## WTiO4 (Imm2), (100) surface, slab thickness = 6.0 Å
r²SCAN results
ionisation energy: 4.0 eV

## ordered WSe1.5Te0.5 (P3m1), Se_{W}^× (next to 6 Se), periodic cell with 24 atoms
PBE+D3(BJ) results
M_tot per cell: 0.100 Bohr magnetons
largest on-site spin moment: 0.042 Bohr magnetons

## yttrium monochloride (R-3m)
vdW-DF-cx results
density of states within about 0.2 eV of the Fermi energy: 1.809 states/eV per atom
average Fermi velocity: 0.867 10⁵ m/s

## cotunnite-type calcium difluoride, (010) surface, slab thickness = 5.3 Å
GGA-PBEsol results
electron affinity (EA): 1.6 eV

## WSTe (R3m), two-dimensional (2D) nanosheet, layer count 2
LDA results
remark: doubtful
ionisation energy: 3.2 eV

## Fe2Co3Ni3 (Pmmm)
MEAM (force field) results
mean atomic volume: 11 A^3/atom

## PbSiGe2 (P3m1)
r²SCAN results
density of states within about 0.4 eV of the Fermi energy: 0.116 states/eV per atom

## PdAu (P4/nmm), (110) surface, 4.0 Å film
r²SCAN results
remark: doubtful: it includes the strain energy of another functional's geometry
surface energy γ: 1.5 J m-2

## B1 zirconium mononitride, (001) surface, slab thickness = 9.2 Å
GGA-PBE results
density of states within about 0.2 eV of the Fermi energy: 0.447 states/eV per atom

## brookite (titania), (010) surface, slab thickness = 13.8 Å
AM05 results
electron affinity (EA): 5.4 eV
experiment: TiO2 (phase not stated): electron affinity = 3.9 eV

## CrNbSe4, two-dimensional (2D) nanosheet
HSEsol results
largest on-site spin moment: 2.997 Bohr magnetons

## Li2AgPd (Fm-3m), (110) surface, slab thickness = 4.2 Å
LDA results
surface energy γ: 0.9 J m-2